compound & symmetry & system & theory & remark & result \\
\hline
ordered Hf0.5Zr0.5O2 & No. 7 & Ta-H pair (Ta_Hf–H_i), polar orthorhombic phase, Hf and Zr in alternate (001) planes, charge -2, atom: Hf with 7 O at 2.07 to 2.33 Å and 1 H at 2.11 Å, 2.1 Å from the defect & PBEsol ΔSCF on r2SCAN geometries & such values missed their lab check, which had only other elements; the frozen core may make Hf's shifts 10 to 20% too large & binding-energy shift of the Hf 4f photoemission peak from its position in the defect-free material -0.68 eV \\
cubic In2O3 (space group Ia-3) in which F replaces 1.04% of the O atoms (4.8×10²⁰ cm⁻³) & - & neutral dopants in a periodic supercell, undoped r2SCAN lattice parameters, without SOC & TASK on r2SCAN geometries & not checked against measurements & rigid-band Fermi level above the CBM of the pristine host at the same electron density 0.758 eV; DOS at the Fermi level in the rigid-band approximation (undoped host, same electron density) 1.1e+21 per eV per cm³ \\
reaction MoH2Cp2* → MoH2(cyclo[CCHCHCHCH])(Cp)* + H* on Si-terminated tetragonal MoSi2(112) precovered with 19.4 Mo per nm² & - & surface cell area 1.65 nm² & optB88-vdW//rev-vdW-DF2 & the same calculation in rev-vdW-DF2 missed its lab check on clean surfaces' barriers; an adsorbate's ring lies on the surface, and has nearly left its metal; an adsorbed state may be short-lived & reaction barrier measured from the adsorbed reactant 0.57 eV \\
F-covered α-cristobalite SiO2(101), 4.9 F per nm² & - & etch step (*O)SiF3 + Cl(g) → *O• + SiClF3(g) (Cl• breaking the last Si-O back bond, from the Si side; once the site has reacted with 2 HF), 1.63 nm² surface cell & transition-state theory on HSE06-D3(BJ)//r2SCAN+rVV10 & this method missed its lab check on barriers; semilocal DFT tends to lower or remove radicals' barriers; without the halogen atom's spin-orbit coupling & log10 of the pseudo-first-order rate constant in s⁻¹ per free site, from the gas at 1 Torr and 25 °C -20.7; log10 of the pseudo-first-order rate constant in s⁻¹ per free site, from the gas at 1 Torr and 250 °C -10.1; log10 of the pseudo-first-order rate constant in s⁻¹ per free site, from the gas at 1 Torr and 600 °C -4.3 \\
oxygen vacancy near the HfO2/Ge(001) interface & - & 0.4 Å inside the amorphous HfO2 layer from interface 1, the top (001) Ge face & TASK & one site in one model; one charge is only metastable; the same calculation in HSE06 missed its lab check & thermodynamic transition level ε(0/-2) relative to the Ge valence band maximum 0.80 eV \\
bulk GaAs (F-43m) in which 3.12% of the gallium sites are occupied by mercury (impurity density 6.9×10²⁰ cm⁻³) & - & neutral dopants in a periodic supercell, undoped r2SCAN lattice parameters, without SOC & r2SCAN & the same calculation in HSE06 missed its lab check & increase in the optical absorption threshold energy 0.289 eV; hole optical effective mass 0.416 m₀; bare plasma frequency ωp 1.51 eV \\
an O vacancy near the interface of orthorhombic Hf0.5Zr0.5O2(100) on amorphous Al2O3 & - & 2.3 Å into the amorphous Al2O3 from interface 1, total charge 0, reaction: the O vacancy + H2 → 2 H on its cations & HISS + transition-state theory with a kT/h prefactor & one path at one site in one model; not checked against measurements & common logarithm of the forward rate coefficient in s⁻¹, with zero-point correction, at 125 °C 1.5; common logarithm of the forward rate coefficient in s⁻¹, with zero-point correction, at 400 °C 6.4; log10 of the ZPE-corrected reverse rate constant in s⁻¹ at 125 °C -15.3; log10 of the ZPE-corrected reverse rate constant in s⁻¹ at 400 °C -3.5 \\
InAlP2 & P-4m2 & Pt on Al's site, in the growth that favours it most, with chemical potentials relative to the elements of -1.34 eV for Pt and -0.98 eV for Al & r2SCAN with HSE06 band edges & the defect may not keep this charge in a larger cell; not checked against measurements & formation energy in the +3 charge state with the Fermi level at the valence band maximum 2.34 eV \\
Al diffusion along the Σ7 (21-30)[0001] symmetric tilt grain boundary in hcp Ru & - & - & RPBE & the same calculation in r2SCAN missed its lab check; may depend on the cell's width & minimum activation energy over directions, referenced to bulk diffusion -2.10 eV; ΔQ + E_seg for the direction of lowest activation energy, with ΔQ = Qgb − Q_bulk -2.81 eV \\
CH3CH2OH adsorbed on Mo(110) precovered with 2.9 (CH3)3CN per nm² & - & 1.75 nm² cell & RPBE//rev-vdW-DF2 & the same calculation in rev-vdW-DF2 missed its lab check on clean surfaces; the clean surface's cell may differ in width & ΔE_ads relative to the clean surface (positive = weaker adsorption) 0.70 eV \\
product complex of the gas-phase silylation Ta(N(CH3)2)5 + Si2H6 → Ta(N(CH3)2)4(SiH3) + SiH3N(CH3)2 & - & in the singlet electronic state & ωB97M-V//ωB97X-D3(BJ) & not checked against measurements & enthalpy minus the summed enthalpies of the isolated reactants, all at 298 K -3.5 kJ mol⁻¹ \\
amorphous oxide with a metal composition of In:Ga:Zn = 3:1:1 & - & O atom (bonded to 2 In and 1 Ga; 2.95 Å from the defect) at an O vacancy holding one H (charge +1; as H on metal; the missing O was bonded to 2 In, 1 Ga and 1 Zn; nearest metals Ga at 1.7 Å, In at 2.2 Å, In at 2.3 Å, Zn at 2.7 Å and Ga at 3.2 Å) & r2SCAN & such values missed their lab check; a learned potential made the glass; includes a lasting rearrangement of the glass & oxygen-17 quadrupolar coupling C_Q 5.03 MHz; electric field gradient asymmetry parameter 0.13 \\